First-principles data

YPd5Sb (P4/mmm) / SevenNet-0 (machine-learned potential) / Hill-averaged shear modulus GH: 26.76 GPa / Young's modulus (Voigt–Reuss–Hill average): 75.15 GPa / elastic constant C11: 149.6 GPa / elastic constant C12: 116.0 GPa / elastic constant C13: 121.0 GPa / elastic constant C33: 163.3 GPa
NaAuHPS4 (P1) / SevenNet-l3i5 (machine-learned potential) / Hill-averaged shear modulus GH: 3.20 GPa / Young's modulus (Voigt–Reuss–Hill average): 8.20 GPa / ω_max(Γ) of the simulation cell: 2446 cm^-1 / ν_VRH: 0.281 / aggregate compressional wave velocity VP: 1.841 km s⁻¹ / aggregate shear-wave velocity VS: 1.016 km s⁻¹